formula & space group & system & method & remark & result \\
\hline
Si$_{36}$O$_{75}$H$_{6}$ model of amorphous SiO$_{2}$ with a 1:6 OH-to-Si ratio & - & one Xe atom, at the minimum-energy site of one simulation cell, centre 3.24 Å from the closest atom of the guest-free glass, closest contact Xe···O = 3.29 Å & rev-vdW-DF2 on r²SCAN+rVV10 geometries & not checked against measurements; the glass is a bond-switching model & insertion energy (from the gas phase, negative when bound) -0.24 eV \\
gas-phase reaction InCl2(NEt2) → InCl2 + NEt2 & - & - & ωB97M(2)//PBE0-D3(BJ) & not checked against measurements & bond dissociation enthalpy, ΔH_298 241.1 kJ/mol \\
bare Ag(111) & - & ordered monolayer of the thiol C2H6S (R-SH → RS* + ½ H2, R = ethyl), 4.63 molecules per nm², 1 per cell & r²SCAN+rVV10 on rev-vdW-DF2 geometries & not checked against measurements & WF of the uncoated surface 4.53 eV \\
methylated amorphous SiO2 (a model of SiOCH), with 2.8 Si-CH3 and 1.4 OH per nm² & - & 1,3-dimethylimidazol-2-ylidene adsorbed, 1.45 nm² cell, gas at 10 Pa & transition-state theory on rev-vdW-DF2//r²SCAN+rVV10 & not checked against measurements; one patch of a glass that a learned potential made; the slab may have a lower form & log10 θ$_{eq}$ of the intact molecule at 250 °C, neglecting reactions -2.3 \\
gaseous CoF(CO)3 & - & name: tricarbonylfluorocobalt & ωB97M-V//ωB97X-D3(BJ) & not checked against measurements & anion VDE 2.03 eV \\
amorphous mixed oxide of indium, gallium and zinc in the atomic proportions 1:1:4 & - & O atom (bonded to 2 In and 2 Zn at 1.93 to 2.19 Å), sample 2, generated by quenching, no defect introduced & DFT (r2SCAN) & such values missed their lab check; a learned potential made the glass & oxygen-17 quadrupolar coupling C_Q 3.12 MHz; asymmetry parameter η of the electric field gradient tensor 0.48 \\
binding of HSO$_{4}$⁻ to [Ta(SO$_{4}$)(OH)$_{3}$(H$_{2}$O)$_{2}$] in water with uptake of one H⁺ to form [Ta(SO$_{4}$)$_{2}$(OH)(H$_{2}$O)$_{3}$] and H$_{2}$O & - & ligand, in any protonation state: sulfate & LC-ωPBE-D3(BJ)/SMD//B3LYP-D4 with no outer waters and a literature proton hydration energy & not checked against measurements, and ωB97M-V/SMD's mean absolute error on binding constants is 8.1 log units & log K at 25 °C -8.6 \\
gas-phase bond fission of CFClI$_{2}$ yielding CFI$_{2}$ + Cl & - & - & ωB97M-V//ωB97X-D3(BJ) & not checked against measurements & BDE(0 K) 3.17 eV \\
Ti(CH$_{3}$)$_{2}$Cl$_{2}$···Al(CH$_{3}$)$_{2}$Cl product complex formed by gas-phase ligand exchange between Ti(CH$_{3}$)Cl$_{3}$ and Al(CH$_{3}$)$_{3}$ & - & singlet state & ωB97X-D3(BJ) & - & d(Ti–Cl) for the bond broken by the reaction 2.50 Å; MBO(Ti–Cl) for the bond broken during the reaction 0.56; d(Al–C) for the bond broken by the reaction 4.31 Å; MBO(Al–C) for the bond broken during the reaction 0.00; Ti–C distance (bond formed in the reaction) 2.03 Å; MBO of the Ti–C bond that forms in the reaction 1.20 \\
gas-phase dissociation Ta(NtBu)F3 → TaF3 + NtBu & - & - & B2GP-PLYP-D3(BJ)//ωB97X-D3(BJ) & not checked against measurements & BDE(0 K) 6.15 eV \\
an isolated pair of neutral Cr and Rb atoms & - & lowest electronic state found, positive if the Rb end is positive & scalar-relativistic r²SCAN & - & μ at 0.25 Å separation 0.56 D; μ at 0.3 Å separation 1.46 D; μ at 0.35 Å separation 2.25 D; μ at 0.4 Å separation 2.18 D; μ at 0.45 Å separation 2.07 D; μ at 0.5 Å separation 0.49 D \\
parallel bilayer of CdI2-type ZnCl2 on H-MoTe2 in AbA CaB stacking & - & site order bottom to top, uppercase = anion, coherently strained layers & optB86b-vdW & not checked against measurements; sensitive to the choice of valence shells & ΔE relative to AbA BcA stacking 10.38 meV per unit cell; distance from the top atomic plane of the lower layer to the bottom atomic plane of the upper layer 3.430 Å \\
InGaZnO$_{4}$ & P2/m, #10 & In vacancy defect (VIn), with an ordered cation distribution, In sublattice site surrounded by 6 O at 2.19 Å on average, net spin moment 1 μB when the charge is 0 and 2 μB when it is -1, in a metastable geometry when it is 0 & HISS & may be a broken-symmetry spin state; one charge is never the lowest (negative U) & mass-weighted displacement ΔQ between charge states 0 and -1 3.62 amu^½ Å; ΔR$_{max}$ between charge states 0 and -1 0.24 Å \\
CoSi2 & Fm-3m & free-standing 0.92 nm thick (111) film, 9 atomic layers, both faces Si-terminated and cut 0.77 Å above the next Co layer, 300 K, current along [1-21] & PBEsol on rescaled r²SCAN geometries & not checked against measurements & ballistic Landauer conductance per width 11.6 G₀/nm; Sharvin conductance per unit cross section G$_{Sh}$/A 0.981 ×10¹⁵ S/m²; (G$_{bal}$/A)/(G$_{bal}$/A)_bulk 1.20; (σ/τ)/(σ/τ)_bulk at equal constant τ 0.734 \\
freestanding (110)-oriented monoclinic ZrO$_{2}$ (P21/c) thin film with a thickness of 8 cation layers & - & before adsorption & r²SCAN+rVV10 & not checked against measurements & ⟨q$_{Bader}$⟩ of cations in cation layer 1 (surface layer = 1, average of both faces) 2.59 e; ⟨q$_{Bader}$⟩ of cations in cation layer 2 (surface layer = 1, average of both faces) 2.65 e; ⟨q$_{Bader}$⟩ of cations in cation layer 3 (surface layer = 1, average of both faces) 2.67 e; ⟨q$_{Bader}$⟩ of cations in cation layer 4 (surface layer = 1, average of both faces) 2.67 e \\
reaction Hf(N(CH3)2)3(NH2)* → Hf(N(CH3)2)2(NH2)* + N(CH3)2* on Hf/N-terminated HfN(100) & - & - & optB88-vdW//rev-vdW-DF2 & the same calculation in rev-vdW-DF2 missed its lab check & energy barrier for the surface reaction from the adsorbed initial state 1.22 eV \\
Cu & Fm-3m & free-standing 0.41 nm thick (111) film, 2 atomic layers & DFT (r2SCAN) & - & g(E$_{F}$), electronic density of states per atom at the Fermi level 0.311 states/(eV atom) \\
[Ru(C$_{2}$H$_{3}$N$_{3}$)(H$_{2}$O)$_{5}$]³⁺(aq) + C$_{2}$H$_{3}$N$_{3}$(aq) ⇌ [Ru(C$_{2}$H$_{3}$N$_{3}$)$_{2}$(H$_{2}$O)$_{4}$]³⁺(aq) + H$_{2}$O & - & ligand, in any protonation state: 1,2,4-triazole & PBE0-D3(BJ)/SMD//B3LYP-D4 with 12 explicit outer waters & the same calculation in ωB97M-V/SMD missed its lab check; the method's mean absolute error on like measurements is 2.2 log units & log10 K$_{assoc}$ at T = 25 °C 6.6 \\
H-transfer step from adsorbed CCHCHCHCHC to the Rh(111) surface, CCHCHCHCHC* → CCHCHCCHC* + H* & - & - & r²SCAN+rVV10//rev-vdW-DF2 & the same calculation in rev-vdW-DF2 missed its lab check; the slab's lower magnetic state isn't used & energy barrier for the surface reaction from the adsorbed initial state 0.96 eV \\
orthorhombic Pca2_1 Hf$_{0.5}$Zr$_{0.5}$O$_{2}$ doped with Ge on 6.25% of the cation sites, with uncompensated vacancies on 3.12% of the O sites & - & zero stress, single Hf$_{15}$Zr$_{15}$Ge$_{2}$O$_{62}$ SQS, single domain, axis 1 ∥ long axis, axis 3 ∥ P (fluorite reference) & hybrid DFT (HSE06) & not checked against measurements; functionals disagree widely & piezoelectric modulus d$_{33}$ -1.9 pm/V; effective thin-film piezoelectric constant d33,f, clamped in plane, along c -3.83 pm/V \\
H + P system (two neutral atoms in free space) & - & lowest-energy state found, classical scattering from the repulsive branch, as a function of c.m. collision energy & scalar-relativistic r²SCAN & not checked against measurements & cross section for momentum transfer at an energy of 100 eV 0.729 Å²; cross section for momentum transfer at an energy of 300 eV 0.268 Å²; cross section for momentum transfer at an energy of 1000 eV 0.0736 Å²; cross section for momentum transfer at an energy of 3000 eV 0.0186 Å² \\
Hf$_{0.5}$Zr$_{0.5}$O$_{2}$:Mg (Pca2₁, 3.12% cation-site substitution, 1.56% of O sites vacant for charge balance) & - & (111)-oriented film at +1% epitaxial strain, biaxial, one Zr$_{16}$Hf$_{15}$MgO$_{63}$ special quasirandom structure, uniform switching in which polar layers become spacers and vice versa & DFT (LDA) & not checked against measurements & ΔE between final and initial polarization states, E$_{final}$ − E$_{initial}$, with dopants kept on their original sites 17.4 meV per formula unit; spontaneous polarization P$_{s}$ (half the switched charge along c) 50.8 μC/cm² \\
the reaction CH3CCH* → CH2CCH* + H* on Al-terminated RuAl(100) & - & - & RPBE//rev-vdW-DF2 & the program warned about an electronic state & energy barrier for the surface reaction from the adsorbed initial state 1.79 eV \\
heterobilayer of Bi$_{2}$Se$_{3}$ stacked on polar α-In$_{2}$Se$_{3}$ & - & 1×1/1×1 stacking, polar layer strained to match, polarization pointing toward Bi$_{2}$Se$_{3}$ on its tetrahedral side & rev-vdW-DF2 & not checked against measurements & interlayer binding energy 17.85 meV/Å^2; distance from the top atomic plane of the lower layer to the bottom atomic plane of the upper layer 2.790 Å \\
Si$_{44}$N$_{62}$H$_{26}$ model of a-SiN:H with 20% hydrogen content & - & reaction Si-N + H2O → Si-OH + H-N of one molecule with one Si-N bond, attack on Si bonded to 4 N, cleaving one typical 1.76 Å bond to N that links 3 Si, at 120° and 122° to that bond & PBE0-D3(BJ) on r²SCAN+rVV10 geometries & the same calculation in r2SCAN+rVV10 missed its lab check on reaction energies; the glass is a bond-switching model; other bonds change too; the attacked bond doesn't fully break & energy of the product minus that of the free molecule plus the empty glass 1.28 eV \\
gas-phase protolysis Ru(EtCp)(dmpd) + CH3OH → Ru(CH3O)(dmpd) + EtCpH & - & EtCpH: 1-ethylcyclopentadiene, dmpd: 2,4-dimethylpentadienyl & r²SCAN-D4//ωB97X-D3(BJ) & the same calculation in ωB97M-V missed its lab check on activation energies; the saddle lies below the separated products & 298 K activation enthalpy for the singlet channel measured from the separated-reactant asymptote 122.4 kJ/mol \\
initially bare TiN(100), after adsorbing 8.4 O per nm² & - & removal of one surface atom as Ti(g), 0.71 nm² cell & r²SCAN+rVV10 & not checked against measurements; a rebuilt layer, which a real surface needn't reach; an upper bound; the slab may be too thin & minimum removal energy over the sites sampled, any ligands coming from the surface 10.41 eV \\
Al$_{3}$Sc(111)/C/Al$_{3}$Sc(111) contact (L1_2 leads, 11.5 C atoms/nm²) & - & bottom-to-top order, close-packed directions parallel, both leads aligned & DFT (PBEsol) & the same calculation in r2SCAN missed its lab check; an idealized interface & work of separation at the weakest cut 2.46 J m-2 \\
4H-SiC & - & In at the C position (InC), polytype 4H, C h-site, defect charge +1, spin 2S = 2, no carrier-phonon scattering, N$_{def}$ = 1×10²⁰ cm⁻³ & r²SCAN + T-matrix and Boltzmann transport & this method missed its lab check on dopants that give free carriers; leaves out scattering by the defect's spin or reorientation & mode-averaged phonon scattering rate at 2 THz due solely to defect-induced mass disorder 1.2 ns⁻¹; mode-averaged phonon scattering rate at 3 THz due solely to defect-induced mass disorder 9.6 ns⁻¹; mode-averaged phonon scattering rate at 4 THz due solely to defect-induced mass disorder 67 ns⁻¹; mode-averaged phonon scattering rate at 6 THz due solely to defect-induced mass disorder 330 ns⁻¹; mode-averaged phonon scattering rate at 8 THz due solely to defect-induced mass disorder 81 ns⁻¹; mode-averaged phonon scattering rate at 12 THz due solely to defect-induced mass disorder 75 ns⁻¹ \\
wurtzite AlN doped with 16.7% La on the cation sites, with the dopants aligned in continuous columns along the c axis & - & unstrained Al$_{40}$La$_{8}$N$_{48}$ supercell & r²SCAN+rVV10 & not checked against measurements & lattice parameter a 3.243 Å; c lattice parameter 5.187 Å \\
amorphous Si$_{3}$N$_{4}$ with 4.3×10¹⁴ cm⁻² NH$_{2}$ and 4.3×10¹⁴ cm⁻² NH & - & reaction [C4H6O2]H* + RuO4 → [C4H6O2]ORuO2(OH)* at a full inhibitor layer of butanoic acid (bound by nPrCOOH + NH2* → C4H7O2* + NH3; 4.3 per nm²), less one molecule per cell,, 10 Pa gas pressure, 1.16 nm² cell & transition-state theory on rev-vdW-DF2//r²SCAN+rVV10 & not checked against measurements; its edge-sharing tetrahedra may be unusually reactive; one patch of a glass that a learned potential made; the slab has a lower form; with estimated vibrations & Arrhenius activation energy for reaction from the adsorbed state (250 °C) 0.95 eV; log10(k/s⁻¹) from the adsorbed state at 250 °C 3.2; log10 of the rate constant of the reverse reaction in s⁻¹ at 250 °C -0.3; log10 of the probability of reaction per gas-surface collision at 250 °C -9.7 \\
InAs & - & Ti at the In position (TiIn), charge state +1 & hybrid DFT (HSE06) & - & d(Ti–As) for the 4 closest As atoms 2.50 Å; Ti–As bond-stretching force constant (4 nearest As neighbours) 6.0 eV/Å² \\